Simulation summary

With r2SCAN meta-GGA, we obtain for tetragonal Ni-Pt-Zn compound Ni3Pt4Zn (I4/mmm, no. 139) (remark: metallic, and in good metals electrons carry most of the heat) a κe at room temperature (Wiedemann–Franz, PBEsol) of 56 W/mK, a bulk-to-shear modulus ratio of 2.52, a longitudinal sound velocity of 4.60 km s⁻¹, a shear sound velocity of 2.34 km s⁻¹, an average elastic wave velocity vm of 2.62 km s⁻¹, a Debye temperature of 329 K and a κph,min of 0.92 W/mK.
Calculations on tetragonal LaFe2C2 (lanthanum iron carbide) (I4/mmm, no. 139) with r2SCAN meta-GGA yield a net spin moment of 0.0 μ_B/atom.
Calculations on rhombohedral Ca-Y-Ag-Al compound CaY2Ag2Al7 (R-3m, no. 166) with r2SCAN meta-GGA yield a C11 of 161 GPa, a C12 of 37.9 GPa, a C13 of 47.5 GPa, a C33 of 169 GPa, a C44 of 54.9 GPa and a C14 of -3.4 GPa.
Calculations on NiAs-type iron monoantimonide with r2SCAN meta-GGA yield a resistivity × MFP, worst axis of 30.6 ×10⁻¹⁶ Ω m².
Calculations on scandium aluminate perovskite with r²SCAN shifted to the HSE06 gap yield a refractive index for 589 nm light polarised parallel to the a-axis of 1.97, a real part of the refractive index for E ∥ b at 589 nm of 1.93 and a RI at 589 nm (along c) of 1.98.
With r2SCAN meta-GGA, we obtain for orthorhombic W2MoNiB3 (tungsten molybdenum nickel boride) (Cmcm, no. 63) a Fermi-level DOS including spin-orbit effects of 0.30 per eV per atom.
With r2SCAN meta-GGA, we obtain for trigonal AgSnNb2S4 (silver tin niobium sulfide) (P-3m1, no. 164) a formation energy from the elements of -1.0 eV atom⁻¹.
Calculations on orthorhombic HoNiGe3 (holmium nickel germanide) (Cmmm, no. 65) with r2SCAN meta-GGA yield a mean Bader basin volume V_Bader of Ho of 16.3 Å^3, a mean Bader basin volume V_Bader of Ni of 13.9 Å^3 and a mean Bader basin volume V_Bader of Ge of 19.3 Å^3.
With r2SCAN meta-GGA, we obtain for Pd3GaBi2 (Cmc21) a Pd 4d PDOS at EF (states/eV/Pd atom) of 0.15, a Ga 4s PDOS at EF (states/eV/Ga atom) of 0.041, a Ga 4p PDOS at EF (states/eV/Ga atom) of 0.20, a Bi 6s PDOS at EF (states/eV/Bi atom) of 0.036 and a Bi 6p PDOS at EF (states/eV/Bi atom) of 0.35.
With r2SCAN meta-GGA, we obtain for tetragonal Mg-Rh compound MgRh4 (I4/m, no. 87) a resistivity × MFP, worst axis of 13.7 ×10⁻¹⁶ Ω m².
Calculations on trigonal GdSiBO5 (P31, no. 144) with r2SCAN meta-GGA yield an effective hole mass parallel to the ab plane of 46 m_0 and a hole effective mass along [001] of 0.96 m_0.
Calculations on tetragonal Y-Sc-In compound YSc2In (P4/mmm, no. 123) with r2SCAN meta-GGA yield a L* of 77, a CIELAB a* (+ red, − green) of 3, a colour coordinate b* of 15 and a chroma in the CIE L*a*b* colour space of 15.